First-principles data

β-ZrF4(100) plus one ZrF4 formula unit, reaction Zr* + F* + Hdmae(g) → Zr(dmae)* + HF(g) (dmae = 2-dimethylaminoethoxide) at the added Zr atom (originally bonded to 6 F), 1.54 nm² supercell by HSE06-D3(BJ)//r2SCAN+rVV10 (remark: not checked against measurements) -> reaction energy of the ligand's uptake -1.14 eV
α-AlF3(01-12) at its sixfold site, reaction Al(C2H5)2* + F* + Zn(C2H5)2(g) → Al(C2H5)3* + ZnF(C2H5)(g) at a top Al atom (originally bonded to 6 F), 1.92 nm² cell by ωB97M-V//r2SCAN+rVV10 (remark: not checked against measurements; a state may be metastable) -> reaction energy of the ligand's uptake 1.95 eV
clean wurtzite ZnO(10-10) surface, reaction Zn* + Hdmae(g) → Zn(dmae)* + H* (on O) (dmae = 2-dimethylaminoethoxide) at a top Zn atom (originally bonded to 3 O), 1.34 nm² supercell by rev-vdW-DF2//r2SCAN+rVV10 (remark: not checked against measurements) -> reaction energy of the ligand's uptake -2.26 eV
fluorinated m-ZrO2(-111) with 18.0 F/nm², reaction Zr(CF3COO)3* + F* + CF3COOH(g) → Zr(CF3COO)4* + HF(g) at a top Zr atom (originally bonded to 6 F; already out on the surface, 6.4 Å from its lattice site), restructured surface, 1.33 nm² supercell by r2SCAN+rVV10 (remark: not checked against measurements; crowded by its periodic images; includes a rearrangement of the surface; the surface has many rebuilt forms, and lower ones may exist; the surface is metastable, as it has a lower form) -> reaction energy of the ligand's uptake -0.56 eV
FeF3(01-12) at its fivefold site, reaction Fe* + F* + SiBr4(g) → FeBr* + SiFBr3(g) at a top Fe atom (originally bonded to 5 F), 1.33 nm² supercell by ωB97M-V//r2SCAN+rVV10 (remark: not checked against measurements; a state may be metastable) -> reaction energy of the ligand's uptake -0.77 eV
LaCl3 (10-10) surface, reaction La(SCH3)* + Cl* + CH3SH(g) → La(SCH3)2* + HCl(g) at a top La atom (originally bonded to 8 Cl), 1.96 nm² supercell by RPBE//r2SCAN+rVV10 (remark: not checked against measurements) -> reaction energy of the ligand's uptake 0.64 eV
fluorinated rutile SnO2(110), with 9.3 F per nm², reaction Sn(SCH3)* + F* + CH3SH(g) → Sn(SCH3)2* + HF(g) at a top Sn atom (originally bonded to 5 O and 1 F), 1.29 nm² cell by rev-vdW-DF2//r2SCAN+rVV10 (remark: not checked against measurements; a state may be metastable; a structure isn't fully relaxed; its electronic state is in doubt; sensitive to the slab's thickness) -> reaction energy of the ligand's uptake 1.65 eV
InF3 (01-12) surface, reaction In* + F* + CF3COOH(g) → In(CF3COO)* + HF(g) at a top In atom (originally bonded to 6 F), 1.17 nm² supercell by HSE06-D3(BJ)//r2SCAN+rVV10 (remark: not checked against measurements) -> reaction energy of the ligand's uptake -0.72 eV
fluorinated α-phase Al2O3(0001) with 10.2 F per square nanometre, reaction Al* + F* + CH3OH(g) → Al(OCH3)* + HF(g) at a top Al atom (originally bonded to 3 F and 3 O), restructured surface, 1.37 nm² supercell by rev-vdW-DF2//r2SCAN+rVV10 (remark: not checked against measurements; the surface has many rebuilt forms, and lower ones may exist) -> reaction energy of the ligand's uptake -0.49 eV
sixfold-coordinated site on ScF3(100), reaction ScBr* + F* + SiBr4(g) → ScBr2* + SiFBr3(g) at a top Sc atom (originally bonded to 6 F), 1.62 nm² supercell by rev-vdW-DF2//r2SCAN+rVV10 (remark: not checked against measurements) -> reaction energy of the ligand's uptake -0.29 eV
NiF2(110), reaction Ni(C2H5)* + F* + C2H6(g) → Ni(C2H5)2* + HF(g) at a top Ni atom (originally bonded to 5 F), 1.20 nm² cell by RPBE//r2SCAN+rVV10 (remark: not checked against measurements; electrons also move or pair) -> reaction energy of the ligand's uptake 2.37 eV
CdF2 (111) surface, reaction Cd* + F* + SiBr4(g) → CdBr* + SiFBr3(g) at a top Cd atom (originally bonded to 7 F), 1.50 nm² supercell by ωB97M-V//r2SCAN+rVV10 (remark: not checked against measurements) -> reaction energy of the ligand's uptake -1.55 eV
HfF4 (-111) surface, reaction Hf(acac)3* + F* + Sn(acac)2(g) → Hf(acac)4* + SnF(acac)(g) at a top Hf atom (originally bonded to 6 F), 1.78 nm² supercell by RPBE//r2SCAN+rVV10 (remark: not checked against measurements; a state may be metastable; crowded by its periodic images) -> reaction energy of the ligand's uptake 1.62 eV
GaN (0001) slab carrying 0.75 Cl per top Ga, reaction Ga(SCH3)* + Cl* + CH3SH(g) → Ga(SCH3)2* + HCl(g) at a top Ga atom (originally bonded to 3 N and 2 Cl), 1.05 nm² supercell by HSE06-D3(BJ)//r2SCAN+rVV10 (remark: not checked against measurements; a state may be metastable; the polar slab has an unscreened field) -> reaction energy of the ligand's uptake 0.02 eV
pristine rutile TiO2(110), reaction Ti* + iPrOH(g) → Ti(OiPr)* + H* (on O) at a top Ti atom (originally bonded to 5 O), 1.15 nm² supercell by r2SCAN+rVV10 (remark: not checked against measurements; sensitive to the slab's thickness) -> reaction energy of the ligand's uptake -1.67 eV
SnF4 (001) surface, reaction SnBr* + F* + HBr(g) → SnBr2* + HF(g) at a top Sn atom (originally bonded to 6 F), 1.65 nm² supercell by r2SCAN+rVV10 (remark: not checked against measurements; a state may be metastable) -> reaction energy of the ligand's uptake 0.62 eV